First-principles data

According to DFT (r2SCAN), Y2ScN2Cl [P63/mmc] has a net magnetization of 0.00 μB/atom.
At the DFT (r2SCAN) level, Mn7Ni4Al5 [P4mm] shows a volume of 12.8 Å^3/atom.
According to DFT (r2SCAN), the TlGaTe₂ (1 1 0) surface [I4/mcm] has a γ_surf of 0.16 J/m².
At the DFT (r2SCAN) level, V₃Ru₃Os₂CuGe [R3m] shows a volume of 13.3 Å^3/atom.
At the r²SCAN+rVV10 level, the Sn₃AsTe₂ (011̄1) surface [P3̄m1] shows a vacuum work function of 4.64 eV.
According to r²SCAN+rVV10, NaMgBi [P4/nmm] (temperature: 300) has a max. principal κL (300 K, BTE, r2SCAN) of 2.91 W/mK, a lattice contribution to the thermal conductivity at 300 K (directional average, single isotope per element, r2SCAN + BTE) of 2.58 W/mK, a Γ_4ph/Γ_total of heat-carrying phonons at 300 K (r2SCAN, BTE) of 12.8 %, a phonon mean free path at which the normalized cumulative κL reaches 0.5 (BTE with r2SCAN, T = 300 K) of 44.5 nm, an a-axis lattice thermal conductivity at 300 K (r2SCAN, phonon BTE) of 2.91 W/mK and a b-axis lattice thermal conductivity at 300 K from the Boltzmann transport equation with r2SCAN of 2.91 W/mK.
According to DFT (r2SCAN), the Ca₂Cu₃Zn₈Al₆ (0 0 1) surface [P1̄] has a γ_surf of 1.12 J/m².
At the r²SCAN, from the optical spectrum level, Cu₁₂MgAl₃S₁₆ [I4̄3m] shows a Drude plasma energy ħω_p of 2.77 eV.